Simulation summary

Task: estimate the r2SCAN+rVV10 result for hexagonal Po₂Se (space group #186).
Answer: principal EFG component V_zz at the Se site -1.44 ×10²¹ V/m² and η_Q(Se) 0.00